Computed values

Compound	System	Theory	Mean bond length ⟨r⟩ of the stretching bonds [angstrom]
hydroxylated α-cristobalite SiO2(101) (single silanols, 4.9 OH/nm²)	band of the symmetric Si-C stretch of CH3 bonded to Si (mixed with the symmetric Si-O stretch of O bonded to two Si; one mode per cell) at the reacting site before the step O-SiMe3* + SiCl4 → O-SiCl3* + SiMe3Cl (earlier: SiMe3(NMe2) binds at O-H and loses NMe2 as HNMe2), computational cell 1.6 nm² in area	HSE06-D3(BJ)	1.861